Computed values

[HSE06+D3(BJ)] O vacancy in the near-interface region of amorphous Al2O3 on a single MoS2 layer, Al2O3 (amorphous), 6.2 Å in from interface 1, site with aluminum coordination 3, μe at the valence band top of MoS2 (monolayer), energy referred to O2 molecules (remark: one site in one model; not checked against measurements): formation energy (charge +1) = 4.51 eV, formation energy (charge 0) = 7.01 eV
[rev-vdW-DF2] Ni(CH2CHCH2)Cp adsorbed on Si-terminated NiSi2(111) precovered with 5.2 H per nm², 1.15 nm² cell (remark: this method missed its lab check on clean surfaces): formation energy (against Ni(CH2CHCH2)Cp(g)) = -1.55 eV, change in adsorption energy from the clean surface (positive if weaker) = 0.17 eV
[hybrid DFT (HSE06)] Ge vacancy near the Al2O3/Ge(001) interface, interface 1 (upper (001) face of Ge, against Al2O3), 7.6 Å into the Ge, site coordinated by 4 Ge, EF at VBM of Ge, Ge reference (remark: one site in one model; includes a wider rearrangement of the stack; a nearby site is lower; a lower state of another sort isn't counted; not checked against measurements): formation energy (charge -4) = 4.43 eV
[HISS] Ga on Al's site near the interface of amorphous Al2O3 on amorphous InGaZn4O7, 1.8 Å into the amorphous Al2O3 from interface 2, at a site bonded to 5 O, Fermi level at the VBM of amorphous InGaZn4O7, against α-Ga and fcc Al (remark: one site in one model; a hybrid's energy for a metal is a doubtful reference; not checked against measurements): formation energy (charge 0) = 3.11 eV
[r²SCAN+rVV10//rev-vdW-DF2] CHOH adsorbed on Ru(0001) precovered with 5.9 Cl per nm², 1.02 nm² cell (remark: the same calculation in rev-vdW-DF2 missed its lab check on clean surfaces; an adsorbed state may be short-lived): formation energy (against CH4(g), H2O(g) and H2(g)) = 1.48 eV, change in adsorption energy from the clean surface (positive if weaker) = 0.29 eV
[RPBE//rev-vdW-DF2] cyclo[CCCHCHCHCH]* on Si-terminated Mo5Si3(110) (remark: the same calculation in rev-vdW-DF2 missed its lab check): formation energy (against CH4(g) and H2(g)) = 7.64 eV
[r²SCAN+rVV10//rev-vdW-DF2] cyclo[CH(SiI2)CHCHCHCH] adsorbed on Sc/Si-terminated ScSi(010) (axes c < a < b) (remark: the same calculation in rev-vdW-DF2 missed its lab check; some starts fell apart, so it may be short-lived): formation energy (against HI(g), SiH4(g), CH4(g) and H2(g)) = 2.37 eV
[HISS] Si vacancy near the SiO2/Si(111) interface, on the Si side, 4.9 Å from interface 1, site with 4 Si nearest neighbors, Fermi level at the Si valence band maximum, Si reservoir (remark: one site in one model; a nearby site is lower; a lower state of another sort isn't counted; not checked against measurements): formation energy (charge +1) = 4.10 eV, formation energy (charge 0) = 4.36 eV, formation energy (charge -1) = 5.33 eV
[r²SCAN+rVV10//rev-vdW-DF2] Al(CH3O)(N(CH3)2) adsorbed on Al-terminated D0₂₃-ZrAl3(110) (remark: the same calculation in rev-vdW-DF2 missed its lab check): formation energy (against Al(s), CH4(g), NH3(g), H2O(g) and H2(g)) = 0.34 eV
[optB88-vdW//rev-vdW-DF2] adsorbed Ta atom on the Al-terminated Al3Ta(110) surface precovered with 2.9 I atoms/nm², 1.4 nm² surface supercell (remark: the same calculation in rev-vdW-DF2 missed its lab check on clean surfaces; an adsorbed state may be short-lived): formation energy (against Ta(s)) = 0.82 eV, change in adsorption energy from the clean surface (positive if weaker) = -1.32 eV
[DFT (r2SCAN)] V_As defect in the vicinity of the interface between Al2O3 and the Ga-terminated (001) surface of GaAs, 7.6 Å into the GaAs from interface 1, the upper cation-terminated (001) face of GaAs against Al2O3, at a site bonded to 4 Ga, Fermi level at the VBM of GaAs, against grey As (remark: one site in one model; the defect moves or rebonds away from this site; not converged with the cell's size; not checked against measurements): formation energy (charge -2) = 4.93 eV, formation energy (charge -3) = 5.45 eV
[rev-vdW-DF2] CH3CH2CH adsorbed on Al/Cu-terminated θ-CuAl2(101) (remark: this method missed its lab check): formation energy (against CH4(g) and H2(g)) = 2.29 eV
[HISS] interstitial oxygen near the interface of SiO2 with Si0.75Ge0.25(001) pseudomorphically strained to Si, 0.8 Å into the Si0.75Ge0.25 from interface 2, bonded to 2 Si at charge 0, bonded to 2 Si at charge -2, Fermi level at the VBM of Si0.75Ge0.25, against O2 molecules (remark: one site in one model; not checked against measurements): formation energy (charge 0) = -4.35 eV
[DFT (r2SCAN)] near-interface oxygen vacancy in a-La2O3/a-SiO2, 4.0 Å deep in amorphous La2O3 measured from interface 2, site bonded to 4 La atoms, Fermi level at its own VBM, O2 molecules as reservoir (remark: one site in one model; not converged with the cell's size; not checked against measurements): formation energy (charge +1) = 3.49 eV
[r²SCAN+rVV10//rev-vdW-DF2] BHOC(CH3)(CHC(CH3)(O)) adsorbate on Rh(100) (remark: the same calculation in rev-vdW-DF2 missed its lab check; a bond is so stretched that an adsorbate may be little more than its pieces; some starts fell apart, so it may be short-lived): formation energy (against BH3(g), H2O(g), CH4(g) and H2(g)) = 1.64 eV
[DFT (r2SCAN)] O interstitial near the SiO2/GaN(1-100) interface, 0.7 Å into the amorphous SiO2 from interface 1, bonded to 2 Ga + 1 Si at charge +2, bonded to 1 Ga + 1 Si at charge -2, Fermi level at the VBM of GaN, against O2 molecules (remark: one site in one model; not checked against measurements): formation energy (charge 0) = 0.11 eV, formation energy (charge -1) = 2.33 eV, formation energy (charge -2) = 4.86 eV
[r²SCAN+rVV10//rev-vdW-DF2] HCO adsorbed on the (100) facet of NiAl with Al as the terminating layer (remark: the same calculation in rev-vdW-DF2 missed its lab check): formation energy (against CH4(g), H2O(g) and H2(g)) = -0.06 eV
[RPBE//rev-vdW-DF2] oxygen adatom on CN-precovered iridium (111) (6.8 × 10¹⁴ CN per cm²), 1.03 nm² surface supercell (remark: the same calculation in rev-vdW-DF2 missed its lab check on clean surfaces; the layer rearranges into a higher form than its reference, and a lower one may exist; the search may have missed a lower arrangement of the layer): formation energy (against H2O(g) and H2(g)) = 1.29 eV, change in adsorption energy from the clean surface (positive if weaker) = 0.45 eV
[RPBE//rev-vdW-DF2] cyclo[CCHCHCHCH] adsorbed on Al/Cu-terminated η2-CuAl(001) (axes b < c < a) (remark: the same calculation in rev-vdW-DF2 missed its lab check): formation energy (against CH4(g) and H2(g)) = 6.44 eV
[DFT (r2SCAN)] O interstitial near the HfO2/GaN(0001) interface, 0.3 Å into the GaN from interface 1, the Ga face, (0001), of GaN against HfO2, bonded to 1 Ga + 1 N at charge 0, bonded to 1 Ga + 2 Hf at charge -2, Fermi level at the VBM of GaN, against O2 molecules (remark: one site in one model; not checked against measurements): formation energy (charge 0) = 0.42 eV
[HISS] Zn substituting for Al near the a-Al2O3/a-In3GaZn2O8 interface, 5.2 Å into the amorphous Al2O3 from interface 1, at a site bonded to 5 O, Fermi level at the VBM of amorphous In3GaZn2O8, against hcp Zn and fcc Al (remark: one site in one model; a hybrid's energy for a metal is a doubtful reference; not checked against measurements): formation energy (charge 0) = 6.71 eV, formation energy (charge -1) = 7.84 eV
[hybrid DFT (HSE06)] V_As defect in the vicinity of the interface between Al2O3 and the In-terminated (001) surface of InAs, 8.2 Å into the InAs from interface 2, the lower cation-terminated (001) face of InAs against Al2O3, at a site bonded to 4 In, Fermi level at the VBM of InAs, against grey As (remark: one site in one model; includes a wider rearrangement of the stack; not checked against measurements): formation energy (charge -3) = 5.87 eV
[DFT (r2SCAN)] oxygen vacancy (V_O) in the vicinity of the β-Ga2O3(-201)/amorphous SiO2 interface, 1.7 Å into the β-Ga2O3 from interface 1, at a site bonded to 3 Ga, Fermi level at the VBM of β-Ga2O3, against O2 molecules (remark: one site in one model; not checked against measurements): formation energy (charge +1) = 2.17 eV, formation energy (charge 0) = 4.16 eV
[hybrid DFT (HSE06)] extra Ga atom at an interstitial site near the amorphous Al2O3/amorphous InGa3Zn2O8 interface, 6.8 Å into the amorphous InGa3Zn2O8 from interface 1, bonded to 4 O at charge +3, bonded to 1 In + 3 O at charge +1, Fermi level at the VBM of amorphous InGa3Zn2O8, against α-Ga (remark: one site in one model; includes a wider rearrangement of the stack; a hybrid's energy for a metal is a doubtful reference; not checked against measurements): formation energy (charge +2) = -4.43 eV
[hybrid DFT (HSE06)] an In vacancy near the interface of Al2O3 on In-terminated InP(001), 1.2 Å into the InP from interface 1, the upper cation-terminated (001) face of InP against Al2O3, at a site bonded to 2 O + 2 P, Fermi level at the VBM of InP, against tetragonal In (remark: one site in one model; the defect moves or rebonds away from this site; a hybrid's energy for a metal is a doubtful reference; not checked against measurements): formation energy (charge 0) = 2.28 eV
[r²SCAN+rVV10//rev-vdW-DF2] SiCH3 on the Ni-terminated (100) surface of δ-Ni2Si (axes b < a < c) bearing 13.4 Si atoms per nm², 1.05 nm² surface supercell (remark: the same calculation in rev-vdW-DF2 missed its lab check on clean surfaces): formation energy (against CH4(g), SiH4(g) and H2(g)) = -0.26 eV, change in adsorption energy from the clean surface (positive if weaker) = 0.63 eV
[HISS] N substituting for O near the a-SiO2/a-InGaZnO4 interface, 0.3 Å into the amorphous SiO2 from interface 1, at a site bonded to 1 In + 1 Si + 1 Zn, Fermi level at the VBM of amorphous InGaZnO4, against N2 molecules and O2 molecules (remark: one site in one model; includes a wider rearrangement of the stack; not converged with the cell's size; not checked against measurements): formation energy (charge +3) = -1.78 eV, formation energy (charge +2) = 0.92 eV, formation energy (charge -1) = 7.70 eV
[r²SCAN+rVV10//rev-vdW-DF2] SiHI2 adsorbed on Si-terminated IrSi(011) (axes b < a < c) precovered with 4.4 PF3 per nm², 1.57 nm² cell (remark: the same calculation in rev-vdW-DF2 missed its lab check on clean surfaces; an adsorbed state may be short-lived): formation energy (against HI(g), SiH4(g) and H2(g)) = -1.64 eV, change in adsorption energy from the clean surface (positive if weaker) = 2.15 eV
[RPBE//rev-vdW-DF2] AlH(CH3) adsorbed on Al/Rh-terminated RhAl(110) precovered with 3.0 PF3 per nm², 1.01 nm² cell (remark: the same calculation in rev-vdW-DF2 missed its lab check on clean surfaces; a bond is so stretched that an adsorbate may be little more than its pieces): formation energy (against Al(s) and CH4(g)) = -0.62 eV, change in adsorption energy from the clean surface (positive if weaker) = 0.33 eV
[HISS] O_i in a-In-Zn-O (In:Zn = 5:1), site in which it sits as a peroxide ion with charge 0, the two O atoms having In neighbours at 2.19, 2.20, 2.64 Å and at 2.13, 2.29 Å respectively, Fermi level at E_CBM, μ_O = ½E_tot(O2) (remark: a learned potential made the glass; not checked against measurements, and a related check on crystals missed; one site in one model): formation energy (charge -2) = -1.35 eV
[rev-vdW-DF2] SiH3SiH2 adsorbed on Si-terminated CoSi2(111) precovered with 2.7 Me-amd per nm², 1.49 nm² cell, Me-amd: N,N'-dimethylacetamidinate (remark: this method missed its lab check on clean surfaces; the layer rearranges into a higher form than its reference, and a lower one may exist; the layer has a lower arrangement that the search missed): formation energy (against SiH4(g) and H2(g)) = -0.60 eV
[RPBE//rev-vdW-DF2] C2 adsorbed on Al/Co-terminated CoAl(110) precovered with 3.3 I per nm², 0.91 nm² cell (remark: the same calculation in rev-vdW-DF2 missed its lab check on clean surfaces): formation energy (against CH4(g) and H2(g)) = 4.00 eV